hybrid DFT (HSE06) run on CsMgF3 (space group Pm-3m) finished: calculated smallest direct gap = 8.976 eV